DD-PBE0 on r²SCAN geometries predicts that Ru interstitial in a-La2Si2O7 (charge +2, Fermi level at mid-gap, mean over cells' lowest sites) (remark: not checked against measurements; a learned potential made the glass) has a solution energy with a gas-phase Ru atom as reference of -3.21 eV. HSE06 on r²SCAN geometries gives Si-site Cu impurity at the basal 30° Shockley partial dislocation with C core in hexagonal silicon carbide (SiC) (space group #186) (4H polytype, Burgers vector 1/3⟨1-100⟩, line along ⟨11-20⟩, glide plane (0001), core structure: glide set, with its core atoms paired along the line, one defect per 12.3 Å of line) (remark: not checked against measurements) a most stable charge state at the dislocation core with the Fermi level at mid-gap of -1 e, a thermodynamically stable defect charge state in bulk, midgap Fermi level of -1 e, a 0/-1 charge-state transition energy at the dislocation core, referenced to the bulk valence band edge of 1.12 eV, a bulk defect level (+1/0) above E_v of 0.05 eV, a bulk defect level (0/-1) above E_v of 1.23 eV and a bulk defect level (-1/-2) above E_v of 1.87 eV. r²SCAN+rVV10 with PBEsol's Born charges and ε∞ gives rutile TiO2 with 2 Y for Ti and 1 O vacancy in 8 formula units (lowest arrangement found, (110) film clamped to the lattice of IrO2, space group Cm, the ideal rutile cell's axes a ≤ b, single domain at 0 K and fixed strain) (remark: this method missed its lab check; the rutile cell is partly reconstructed; functionals disagree on how polar it is; for one orientation of the dopants; the cell is polar, so this may be a frozen ferroelectric's response; undoped rutile TiO2 comes out much too soft) a large-signal out-of-plane permittivity over ±1 MV/cm of 15.9, a P_ind normal to the film (E = 1 MV/cm, stiffer sense) of 1.31 μC/cm2 and an energy stored per unit volume at a through-thickness field of 1 MV/cm of the stiffer polarity of 0.66 J/cm³. r²SCAN predicts that an In atom (neighbours O at 2.02, 2.08, 2.12 and 2.15 Å; nearest metal Zn at 3.28 Å; 6.05 Å from the defect) at an O vacancy (charge +1; the missing O was bonded to 1 In, 1 Ga and 1 Zn; nearest metals In at 1.8 Å, Zn at 2.1 Å, Ga at 2.8 Å, In at 3.0 Å and Ga at 3.3 Å) in low-density a-InGaZnO4 (ρ = 5.24 g/cm³) (remark: a learned potential made the glass; this form is never the stable one in HSE06) has a s-orbital spin population in the atom's PAW sphere of 0.001 electrons, an atomic p spin population (PAW sphere) of 0.000 electrons and a net spin of d character in the atom's projector augmented-wave sphere of 0.000 electrons. PBEsol gives polar Pca2₁ HfO2 containing Ca on 3.12% of cation sites together with compensating O-site vacancies on 1.56% of O sites (clamped to the polar phase's (001) plane at +2% biaxial strain, in its own lowest orientation, one quasi-random Hf31CaO63 cell) (remark: not checked against measurements) a relative energy with respect to the ferroelectric Pca2_1 film of -14.8 meV per formula unit. RPBE on rescaled r²SCAN geometries gives a free-standing 3 nm thick (100) film of Mo (space group Im-3m) (19 atomic layers, 300 K, current along [011]) (remark: not checked against measurements) a ballistic-limit G/W of 29.4 G₀/nm, a ballistic Landauer conductance per cross-sectional area G/A of 0.755 ×10¹⁵ S/m², a per-area ballistic conductance ratio (G/A)/(G/A)_bulk of 0.646 and a CRTA conductivity divided by the bulk value at identical τ of 0.403. LDA gives wurtzite GaN with Mg on 2.08% of the cation sites and O on 2.08% of the anion sites (stress-free, one quasi-random Ga47MgN47O cell, lowest unconstrained path found for polarization reversal in 48 formula units) (remark: not checked against measurements) a ferroelectric switching barrier of 117.3 meV per formula unit. harmonic transition-state theory on RPBE//rev-vdW-DF2 gives the reaction Si(CH3)2(N(C(CH3)(NCH3))(CH3))* → Me-amd* + Si(CH3)2* on Cu(111) (Me-amd: N,N'-dimethylacetamidinate) a lg(k_fwd/s⁻¹) at 200 °C of 6.6, a lg(k_fwd/s⁻¹) at 300 °C of 7.7, a lg(k_fwd/s⁻¹) at 400 °C of 8.5 and a 300 °C reverse rate constant per site at unit coverages, log10(k/s⁻¹) of 7.7. RPBE//rev-vdW-DF2 predicts that the RhHCl2 + H → RhCl2 + H2 reaction with all species adsorbed on Rh(111) (remark: this method puts whole depositions too far uphill) has a reaction energy with each species adsorbed separately of 0.42 eV. dielectric-dependent range-separated hybrid r²SCAN predicts that Au adatom defect on a suspended 1T-SnS2 monolayer (remark: depends on the cell's size; such values missed their lab check) has a (0/−) defect level above the top of the valence band of 3.07 eV, a (0/−) defect level below the bottom of the conduction band of 0.51 eV and an ε(0/-1) − E_vac of -4.95 eV. r²SCAN ΔSCF on r²SCAN+rVV10 geometries predicts that a Cl atom (bonded to Mo, and to Ru of the surface; one of 2 alike) of intact adsorbed MoO2Cl2 on Ru(0001)-(2×2) with 0.25 ML of O in hcp sites (coverage 0.99 per nm²) (remark: its lab check passed, but had no case like this; at best metastable, as a reacted form is lower) has an E_B(Cl 2p3/2) (E_F = 0, calibrated to one experimental line) of 198.37 eV. transition-state theory on rev-vdW-DF2//r²SCAN+rVV10 predicts that the reaction N-H* + Ru(EtCp)(NC4H4) → N-Ru(NC4H4)* + EtCpH (Ru(EtCp)(NC4H4) = (ethylcyclopentadienyl)(pyrrolyl)ruthenium) on amorphous Si3N4 with 4.3 NH2 and 4.3 NH per nm² (1.16 nm² cell, gas at 10 Pa) (remark: this method missed its lab check on sticking probabilities; its edge-sharing tetrahedra may be unusually reactive; one patch of a glass that a learned potential made; the slab has a lower form; with estimated vibrations) has a log10[k(250 °C)/s⁻¹] for the adsorbed precursor state reacting of -5.4. B3LYP-D4/C-PCM with no outer waters predicts that [Ru(C2H3O2)(H2O)5]⁺ dissolved in water (octahedral, singlet, ligand bound by 1 carboxyl O; ligand, in any protonation state: acetate) has a bond length r(O-H) at the H bearing the most positive charge of 0.972 angstrom, a zero-point energy of 467.5 kJ mol⁻¹ and a co-ordination number of the ruthenium centre of 6. r²SCAN on r²SCAN+rVV10 geometries predicts that a C atom (in CH3AlCl; bonded to 3 H and Al) of reacted AlMe2Cl (split into CH3AlCl (on Co and Si) and CH3 (on Si)) on clean CoSi2(111) with the surface stacking sequence Si/Co/Si (coverage 0.91 per nm²) (remark: other products may be lower) has a ground-state partial charge on C from Bader analysis of -0.72 e, an atoms-in-molecules (AIM) charge on C with the core vacancy present and its charge counted of -1.37 e and an adsorbate Bader electron gain in the core-hole state (overstates charge transfer) of 0.55. r²SCAN gives Cl in an interstitial position paired with a vacancy in silicon-I (net spin 0 μB at charge +1 and 1 μB at charge 0) (remark: may be a broken-symmetry spin state; such barriers missed their lab check, and real ones can be far lower) a Marcus barrier height for hole trapping at the defect with charge 0 of 0.34 eV. r²SCAN+rVV10 gives octafluorocyclobutane adsorbed on α-cristobalite SiO2(101) with 4.9 Si-CH3 per nm² (coverage 0.61 per nm², intact) (remark: not checked against measurements) a binding energy to the surface (negative if bound) of -0.33 eV. HSE06 predicts that polar o-Hf0.5Zr0.5O2 co-doped on the cation sublattice with Y (6.25%) and Ta (6.25%) (stress-free, one quasi-random Hf14Zr14Y2Ta2O64 cell, single domain, axis 1 the long one and 3 along the polarization as counted from fluorite) (remark: not checked against measurements) has an e33 of -1.36 C/m², an e31 of -2.04 C/m², an e32 of -1.57 C/m², an e15 of -0.32 C/m² and an e24 of 0.60 C/m². PBEsol gives rutile TiO2 ((101) film clamped to the lattice of WO2, space group P1, the ideal rutile cell's axes, single domain at 0 K and fixed strain) (remark: the same calculation in r2SCAN+rVV10 missed its lab check; r2SCAN+rVV10 missed a lab check of how strain shifts anatase's soft mode; undoped rutile TiO2 comes out much too soft) an out-of-plane induced polarization at 1 MV/cm (softer sense) of 9.13 μC/cm2 and an out-of-plane energy storage density at 1 MV/cm (softer polarity) of 4.59 J/cm³. rev-vdW-DF2 gives the CH3 adsorbate on the Si/Ti-terminated Ti5Si3(0001) facet (remark: this method missed its lab check on binding energies; the program warned about an electronic state) an adsorption free energy in the harmonic approximation at 200 °C and 10 Pa of -1.93 eV, an adsorption free energy in the harmonic approximation at 300 °C and 10 Pa of -1.68 eV and an adsorption free energy in the harmonic approximation at 400 °C and 10 Pa of -1.42 eV. HSE06 (partly with r²SCAN force constants) + T-matrix and Boltzmann transport gives In-site Pb in zincblende indium phosphide (charge +1, no free-carrier scattering, 1e20 defects/cm³) (remark: the same calculation in r2SCAN missed its lab check on dopants that give free carriers; the defect's scattering is probably a little low) a mean phonon-defect scattering rate τ⁻¹ at 0.5 THz from the force-constant perturbation V_K alone of 0.0019 ns⁻¹, a mean phonon-defect scattering rate τ⁻¹ at 1 THz from the force-constant perturbation V_K alone of 0.044 ns⁻¹, a mean phonon-defect scattering rate τ⁻¹ at 1.5 THz from the force-constant perturbation V_K alone of 0.56 ns⁻¹, a mean phonon-defect scattering rate τ⁻¹ at 2 THz from the force-constant perturbation V_K alone of 8.4 ns⁻¹ and a mean phonon-defect scattering rate τ⁻¹ at 3 THz from the force-constant perturbation V_K alone of 4.9 ns⁻¹. r²SCAN+rVV10 on rescaled r²SCAN geometries predicts that C hopping between interstitial positions in cubic scandium trialuminide (Al3Sc) (space group #221) (remark: not checked against measurements) has an E_m (3D diffusion, without ZPE) of 1.97 eV and an E_m for 3D diffusion (incl. r2SCAN ZPE) of 1.94 eV. r²SCAN+rVV10 predicts that a single Ru adatom on the Ta(110) surface alloy with 25 at.% Sb in the outermost layer (remark: not checked against measurements; probably depends on the cell's size; the added element's arrangement is assumed) has an E_d (hopping, easiest direction) of 1.086 eV and an E_a for exchange with a surface atom of 0.522 eV. rev-vdW-DF2//r²SCAN+rVV10 predicts that the etch step *ZrF + HF(g) → *ZrF-F + H (on 1 O) (HF splitting its H-F bond; once the site has reacted with 1 HF) on clean monoclinic ZrO2(-111) surface (1.33 nm² cell) (remark: not checked against measurements; a higher saddle may lie on the way; the saddle covers only a later part of the step) has an energy barrier from the start of the reaction path of 0.09 eV, a transition state energy with respect to the separated reactants of -1.24 eV and an E_a,overall (largest rise from any state to a later one) of 0.09 eV. r²SCAN+rVV10 gives aluminum-doped wurtzite Zn0.67Mg0.33O (12.5% of the cation sites) with 6.25% compensating cation vacancies (stress-free, one quasi-random Zn23Mg16Al6O48 cell, single domain) (remark: this method missed its lab check) a piezoelectric coefficient d33 of 20.9 pm/V, a piezoelectric coefficient d31 of -8.5 pm/V, a piezoelectric coefficient d15 of -10.0 pm/V and a thin-film piezoelectric coefficient d33,f along c, substrate-clamped of 10.63 pm/V.